First-principles data

At the v2-sregTM level, Cl5 K2 O1 W1 (space group I4mm) (at the lattice parameters of Rb2WOCl5) shows a calculated band gap of 0.00 eV.
According to HISS+SOC, P1 Sb1 Zn1 (space group I212121) (at the lattice parameters of ZnAsP) has a calculated band gap of 0.83 eV.
According to r2SCAN, Cu6 In1 Rh3 Sn2 (space group C2/m) (strained +3% in shear between [010] and [100]) has a calculated band gap of 0.00 eV.
According to HSE06, Ca1 Mn1 O6 Si2 (space group R-3) has a calculated band gap of 3.46 eV.
According to MVS, Ga4 In1 P2 Sb3 (space group R3m) has a calculated band gap of 0.36 eV.
At the r2SCAN level, η-Ti3N2 (space group R-3m) (pressurized to 5 GPa) shows a calculated band gap of 0.00 eV.
At the LAK level, TiV2C (space group Cmcm) shows a calculated band gap of 0.00 eV.
At the M05-2X level, thortveitite-type yttrium pyrosilicate (biaxial ε∥ = -0.75%, (100) plane) shows a calculated band gap of 9.52 eV.
According to HSE06, Hg1 Mg4 S1 Se4 (space group R3m) has a calculated band gap of 1.70 eV.
According to HSE06, Ca3 Mg1 O4 (space group Cmmm) has a calculated band gap of 5.61 eV.
According to HISS, Al2 Ga1 N5 Tl2 (space group I-4m2) has a calculated band gap of 1.56 eV.
According to HSE06, K2Tl2Se3S (space group Fmm2) has a calculated band gap of 1.99 eV.
At the B3PW91 level, BiF3 (bismuth trifluoride) (space group Cmcm) shows a calculated band gap of 6.80 eV.
According to TASK, Tl2HSeBr (space group P21/m) has a calculated band gap of 3.00 eV.
According to HSE06, CaSiF6 (calcium fluorosilicate) (space group Fm-3m) has a calculated band gap of 9.67 eV.
At the HISS level, C1 N1 Nb2 Ru2 (space group Pm) (at the lattice parameters of Mo2Ru2CN) shows a calculated band gap of 0.00 eV.